Computed values

At the PBEsol on HSE06 geometries level, an Ag atom occupying a Ga lattice site (AgGa) in gallium nitride (charge +1, spin 3/2, about C3v symmetry, nucleus: Ga with 4 N at 1.94 to 1.95 Å, 5.52 Å from the atom with the most spin, mean of 3 alike) shows a ⁶⁹Ga nuclear quadrupole coupling eQV_zz/h of 1.78 MHz and a ∫(ρ↑ − ρ↓) dV over the atom's Voronoi cell of -0.001 electrons. According to r2SCAN on HSE06 geometries, a Se atom occupying an O lattice site (SeO) in beta-gallium oxide (charge +1, spin 1/2, on the O site with 3 Ga at a mean 1.91 Å, about C1 symmetry, nucleus: Ga with 5 O at 1.91 to 2.07 Å and 1 Se at 2.51 Å, 2.51 Å from the atom with the most spin) (remark: this charge is never the stable one) has a ⁶⁹Ga nuclear quadrupole coupling eQV_zz/h of -6.29 MHz and a ∫(ρ↑ − ρ↓) dV over the atom's Voronoi cell of 0.037 electrons.